Simulation summary

Calculations on Ca_Ga-Si_Ga in monoclinic gallium(III) oxide (charge +1, spin 1/2, on the Ga site with 4 O at a mean 1.84 Å and the Ga site with 6 O at a mean 2.00 Å, about C1 symmetry, nucleus: Ga with 4 O at 1.83 to 1.87 Å, 4.28 Å from the atom with the most spin) with DD-PBE0 on HSE06 geometries (remark: the isotropic part lacks core polarization) yield a gallium-69 contact hyperfine constant of -5.74 MHz and a b(⁶⁹Ga) (axial hf term, A∥ = a + 2b) of 1.32 MHz. Calculations on Au_Ga in hexagonal gallium nitride (charge +1, spin 3/2, about C3v symmetry, nucleus: Ga with 4 N at 1.93 to 1.95 Å, 3.24 Å from the atom with the most spin, mean of 6 alike) with PBEsol on HSE06 geometries (remark: the isotropic part lacks core polarization) yield a gallium-69 contact hyperfine constant of -12.5 MHz and a b(⁶⁹Ga) (axial hf term, A∥ = a + 2b) of -1.01 MHz. With hybrid DFT (HSE06), we obtain for S on P's site next to a vacancy of Ga in zinc-blende GaP (space group F-43m) (charge 0, spin 1, about C3v symmetry, nucleus: Ga with 4 P at 2.36 to 2.37 Å, 4.63 Å from the atom with the most spin, mean of 3 alike) (remark: the isotropic part lacks core polarization) a gallium-69 contact hyperfine constant of -5.02 MHz and a b(⁶⁹Ga) (axial hf term, A∥ = a + 2b) of -0.13 MHz. With DD-PBE0 on HSE06 geometries, we obtain for Ti_i in zinc blende gallium arsenide (space group F-43m) (charge +2, spin 1, about C3v symmetry, nucleus: Ga with 4 As at 2.36 to 2.53 Å and 1 Ti at 2.71 Å, 2.71 Å from the atom with the most spin) (remark: the isotropic part lacks core polarization) a gallium-69 contact hyperfine constant of -12.8 MHz and a b(⁶⁹Ga) (axial hf term, A∥ = a + 2b) of 0.04 MHz.